Calculated properties

Calculations on Ni2ZnAl [Fm-3m] with r²SCAN yield an ε_2^inter(3 eV) of 4.9 and an ε_2^inter(5 eV) of 7.3.